Cu3Au-type MnNi$_{3}$, (311) slab, 5.3 Å thick layer / vdW-DF (remark: doubtful: it includes the strain energy of another functional's geometry) / surface energy 2.46 J/m2
Ga$_{3}$Mg$_{3}$PdPt$_{2}$ (space group #189), (10-10) slab, 12.0 Å thick layer / DFT-PBEsol / surface energy 1.36 J/m2
CaN$_{3}$Ti$_{2}$ (space group #71), (010) slab, 4.1 Å thick layer / DFT (LDA) (remark: doubtful: it includes the strain energy of another functional's geometry) / surface energy 1.67 J/m2
LaNiO3 (space group R-3c), (11-20) surface, 8.1 Å film / DFT-PBEsol (remark: doubtful) / surface energy 1.21 J/m2
Cu$_{3}$Ni$_{4}$Zn (space group #139), (100) slab, 4.0 Å thick layer / DFT-HSE06 (remark: doubtful: it includes the strain energy of another functional's geometry) / surface energy 1.08 J/m2
Pt5Ag6 (space group C2/m), (001) surface, 13.3 Å film / DFT-HSE06 (remark: doubtful: it includes the strain energy of another functional's geometry) / surface energy 1.18 J/m2
KMnF4 (space group P21/c), (010) surface, 3.8 Å film / DFT-HSE06 / surface energy 0.28 J/m2
Al$_{2}$CoCu (space group #225), (110) slab, 4.1 Å thick layer / DFT-HSE06 (remark: doubtful: it includes the strain energy of another functional's geometry) / surface energy 1.56 J/m2
As$_{3}$BGa$_{3}$N (space group #8), (010) slab, 9.1 Å thick layer / r2SCAN+rVV10 (remark: doubtful: it includes the strain energy of another functional's geometry) / surface energy 0.44 J/m2
CsNbTe$_{4}$Tl$_{2}$ (space group #121), (001) slab, 9.0 Å thick layer / DFT-HSE06 / surface energy 0.08 J/m2
CdMg$_{5}$S$_{6}$ (space group #12), (010) slab, 16.6 Å thick layer / WC (remark: doubtful: it includes the strain energy of another functional's geometry) / surface energy 1.07 J/m2
BaVRuO6 (space group P312), (11-20) surface, 10.2 Å film / r2SCAN+D3(BJ)-ATM (remark: not the ground state; doubtful: it includes the strain energy of another functional's geometry) / surface energy 0.50 J/m2
C$_{2}$SV$_{4}$Zn (space group #187), (11-20) slab, 7.5 Å thick layer / N12 (remark: doubtful: it includes the strain energy of another functional's geometry) / surface energy 2.49 J/m2
pyrite NaO$_{2}$, (110) slab, 7.7 Å thick layer / DFT-PBEsol (remark: doubtful: the cells may be in different spin or electronic states, so their differences needn't come from the stated change) / surface energy 0.04 J/m2
AcLaS$_{4}$ (space group #8), (010) slab, 7.7 Å thick layer / SCAN (remark: doubtful: it includes the strain energy of another functional's geometry) / surface energy 0.66 J/m2
AuBaSn$_{3}$ (space group #107), (100) slab, 10.0 Å thick layer / DFT-HSE06 (remark: doubtful: it includes the strain energy of another functional's geometry) / surface energy 0.48 J/m2
CrMo$_{8}$W$_{2}$ (space group #12), (100) slab, 22.9 Å thick layer / BEEF-vdW (remark: doubtful: it includes the strain energy of another functional's geometry) / surface energy 3.57 J/m2
AsLaNZn (space group #186), (11-20) slab, 8.0 Å thick layer / GAM (remark: doubtful: it includes the strain energy of another functional's geometry) / surface energy 0.54 J/m2
KYTe2 (space group R-3m), (10-10) surface, 7.7 Å film / DFT-PBEsol / surface energy 0.63 J/m2
AlCaGaZn$_{2}$ (space group #44), (100) slab, 6.1 Å thick layer / DFT-HSE06 (remark: doubtful: it includes the strain energy of another functional's geometry) / surface energy 1.09 J/m2
SrLa4 (space group I4/mmm), (101) surface, 11.0 Å film / DFT-PBEsol / surface energy 0.78 J/m2
CoCuLa$_{2}$O$_{6}$ (space group #148), (11-20) slab, 5.5 Å thick layer / DFT-r2SCAN / surface energy 0.89 J/m2
Ga$_{2}$Rh$_{2}$Sr (space group #129), (100) slab, 8.7 Å thick layer / optB88-vdW (remark: doubtful: it includes the strain energy of another functional's geometry) / surface energy 1.25 J/m2
CaNiSi$_{2}$ (space group #194), (11-20) slab, 7.7 Å thick layer / DFT (LDA) (remark: doubtful: it includes the strain energy of another functional's geometry) / surface energy 1.36 J/m2
C$_{3}$La$_{2}$Mo$_{2}$ (space group #12), (010) slab, 3.4 Å thick layer / DFT-r2SCAN / surface energy 1.51 J/m2
BaCa$_{2}$P$_{2}$ (space group #164), (10-11) slab, 10.8 Å thick layer / DFT-HSE06 / surface energy 0.48 J/m2
CdSe$_{4}$TeZn$_{4}$ (space group #44), (010) slab, 8.2 Å thick layer / DFT-HSE06 / surface energy 0.31 J/m2
SrS3 (space group P-421m), (100) surface, 6.7 Å film / DFT-HSE06 / surface energy 0.27 J/m2
AsSc$_{2}$Te (space group #194), (11-20) slab, 3.9 Å thick layer / DFT-r2SCAN / surface energy 0.80 J/m2
arsenopyrite-type RhSb$_{2}$, (001) slab, 12.0 Å thick layer / vdW-DF3-opt2 (remark: doubtful: it includes the strain energy of another functional's geometry) / surface energy 1.06 J/m2
AlFe$_{5}$Mn$_{2}$ (space group #139), (100) slab, 3.9 Å thick layer / DFT-HSE06 (remark: doubtful: it includes the strain energy of another functional's geometry) / surface energy 1.45 J/m2
InPO4 (space group I-4), (100) surface, 7.8 Å film / DFT (LDA) (remark: doubtful: it includes the strain energy of another functional's geometry) / surface energy 0.32 J/m2